## amorphous SiO2 with a surface OH density of 4.1 nm⁻², band of the rock of CH3 bonded to N (mixed with the antisymmetric N-C stretch of CH3 bonded to N; the 4th highest in wavenumber of 6 such; one mode per cell) at the reacting site after the step O-H* + SiMe2(NMe2)2 → O-SiMe(NMe2)2* + CH4, cell covering 1.5 square nanometres
r2SCAN+rVV10 results
remark: one small patch, and a learned potential made the glass; the product may have lower forms
contribution of the assigned motion to the band: 64 %